Simulation summary

[DFT-PBEsol] Mg at the symmetric Σ9 (114)[1-10] tilt GB in Ir (fcc), 0.8 solute atoms per nm² (remark: the same calculation in r2SCAN missed its lab check; a lower structure may exist): lowest segregation energy E_seg,min with respect to the most stable solute site in bulk Ir (negative if bound) = -0.79 eV